Na₂AlGaSe₄ (I-42m)
functional: DFT-HSE06
remark: doubtful: it includes the strain energy of another functional's geometry
energy of mixing ΔE_mix (reference states: NaAlSe₂ and NaGaSe₂, both in space group I4/mcm): 0.888 meV per atom